DFT results

Hf2Mn in #12, in the Hf2Mo lattice / r2SCAN meta-GGA / density of states within about 0.2 eV of the Fermi level 0.879 states/eV per atom / spin polarisation near the Fermi level 11.53 % / largest spin moment on one atom 3.745 μB